rhombohedral CaZrSb2 in R-3m, no. 166 by DFT (r2SCAN) => bulk modulus B0 59 GPa
triclinic CoAlGeO5 in P-1, no. 2 by TASK => computed smallest vertical gap minus fundamental gap at the TASK level 0.10 eV